{"compound": "(010) Ni5Ta2 surface", "space_group": "Ibam", "system": "non-spin-polarized", "method": "DFT-r2SCAN", "surface energy [J/m2]": 2.58}
{"compound": "CNSOF5", "space_group": "Pnma", "system": "(211) surface", "method": "r2SCAN+rVV10", "surface energy [J/m2]": 0.12}
{"compound": "Bi3Te2S2", "space_group": "C2/m", "system": "(201) surface", "method": "r2SCAN+rVV10", "surface energy [J/m2]": 0.14}
{"compound": "(116) Fe2ErSi2 surface", "space_group": "I4/mmm", "method": "DFT-r2SCAN", "surface energy [J/m2]": 1.87}
{"compound": "(01-12) hexagonal Sb2Te surface", "space_group": "P-3m1", "method": "r2SCAN+D4", "surface energy [J/m2]": 0.43}
{"compound": "beta-tin Ge", "space_group": "I41/amd", "system": "(112) surface", "method": "DFT-r2SCAN", "remark": "perhaps lowered by a distortion", "surface energy [J/m2]": 0.46, "expt.": "Ge (Fd-3m): surface energy 1.06 J/m² ({111} implied)"}
{"compound": "(01-15) MgLiF3 surface", "space_group": "R3c", "method": "DFT-r2SCAN", "surface energy [J/m2]": 0.91}
{"compound": "MnCo2Ga4", "space_group": "P4/mmm", "system": "(102) surface", "method": "DFT-r2SCAN", "surface energy [J/m2]": 1.64}
{"compound": "Fe5Al8", "space_group": "I-43m", "system": "(111) surface", "method": "DFT-r2SCAN", "surface energy [J/m2]": 1.77}
{"compound": "IrZn3", "space_group": "Pm-3m", "system": "(211) surface", "method": "DFT-r2SCAN", "surface energy [J/m2]": 1.33}
{"compound": "(001) Ti2Si surface", "space_group": "I4/mcm", "method": "DFT-r2SCAN", "surface energy [J/m2]": 2.41}
{"compound": "Pr2ZnBi4", "space_group": "P-4m2", "system": "(112) surface", "method": "r2SCAN+rVV10", "surface energy [J/m2]": 0.79}
{"compound": "BaSrMgWO6", "space_group": "F-43m", "system": "(100) surface", "method": "DFT-r2SCAN", "surface energy [J/m2]": 1.26}
{"compound": "(100) Sn3Na4S8 surface", "space_group": "C2/c", "method": "DFT-r2SCAN", "surface energy [J/m2]": 0.31}
{"compound": "(100) In2CuAgSe4 surface", "space_group": "I-4", "method": "r2SCAN+rVV10", "remark": "perhaps lowered by a distortion", "surface energy [J/m2]": 0.86}
{"compound": "(01-15) AuHf4C2N surface", "space_group": "R-3m", "method": "DFT-PBEsol", "surface energy [J/m2]": 1.96}
{"compound": "(110) ordered Ba0.875Sr0.125O2 surface", "space_group": "I-42m", "method": "DFT-r2SCAN", "surface energy [J/m2]": 0.50}
{"compound": "(20-21) Al6Pt4Sm surface", "space_group": "P-6m2", "method": "DFT-r2SCAN", "surface energy [J/m2]": 1.47}
{"compound": "(1-20) Na6MgZr3Si2O24P4 surface", "space_group": "P1", "method": "r2SCAN+rVV10", "surface energy [J/m2]": 1.03}
{"compound": "Na6LiBa2", "space_group": "P-3m1", "system": "(20-21) surface", "method": "r2SCAN+rVV10", "surface energy [J/m2]": 0.31}
{"compound": "(010) InLaSrO4 surface", "space_group": "Pca21", "method": "DFT-r2SCAN", "surface energy [J/m2]": 0.89}
{"compound": "(011) ZrAsSe surface", "space_group": "Immm", "method": "DFT-r2SCAN", "surface energy [J/m2]": 0.48}
{"compound": "(110) ZnPt6Sb surface", "space_group": "Fm-3m", "method": "DFT-PBEsol", "surface energy [J/m2]": 1.79}
{"compound": "(0001) Al4La3Si6 surface", "space_group": "P-3m1", "method": "DFT-r2SCAN", "surface energy [J/m2]": 0.89}